Ag4Cd2Al3 (P6_3/mmc, no. 194) by r2SCAN meta-GGA => mass density 7.81 g/cm³, E_compound − E_competing phases 23 meV per atom, crystal binding energy relative to isolated atoms 2.74 eV per atom, Fermi-level density of states 0.19 per eV per atom
NH4Cd2F5 (P2_1/m, no. 11) by r2SCAN+rVV10 => elastic shear modulus 23 GPa, Young's modulus 63 GPa
TaFeOsAl (F-43m, no. 216) by HSE06 hybrid DFT => computed band-gap energy 1.18 eV
Pd6Ge2Bi (P-62m) by r2SCAN+rVV10 => cell volume per atom 16.1 Å³/atom
TlMoReO7 (Cmc21), (110) surface by r2SCAN+U+rVV10 (remark: perhaps lowered by a distortion) => surface energy per unit area 0.52 J/m²
V5Ga3O (P6_3/mcm, no. 193) by r2SCAN meta-GGA => mass density 6.79 g/cm³, E_compound − E_competing phases 41 meV per atom, crystal binding energy relative to isolated atoms 4.55 eV per atom, Fermi-level density of states 0.47 per eV per atom
K2CuVTe4 (Fddd, no. 70) by r2SCAN+rVV10 => computed direct band gap 0.67 eV
NbFeAl (Imma, no. 74) by r2SCAN meta-GGA => computed band-gap energy 0.00 eV
AgBi2TaO4(TeO3)2(110) surface (P-1, no. 2) by r2SCAN meta-GGA => ionization potential (IP) 5.51 eV
Y6Hf12Ga4N9 (C2/m, no. 12) by r2SCAN meta-GGA => cell volume per atom 16.3 Å³/atom
MoGaGe (P6_122, no. 178) by r2SCAN meta-GGA => computed band-gap energy 0.00 eV
LaBr2 (P-3m1) by r2SCAN+rVV10 => elastic shear modulus 11 GPa, Young's modulus 27 GPa